Crystal & System & Method & WBI of the Nb–O bond to the leaving group & IAO atomic charge at the Nb centre [e] & IAO atomic charge on the departing O atom [e] \\
\hline
third transition state for Nb–O bond cleavage in NbO(OH)2-ONbO(OH)2 (Nb2O5 cluster model) by HCl in water & 3 further explicit waters, etchant at 1 mol/L, its parts already together, a path on which the metal first binds the new group; at this point: Nb-O breaks & ωB97M-V/SMD//B3LYP-D4 & 0.05 & 1.73 & -0.80 \\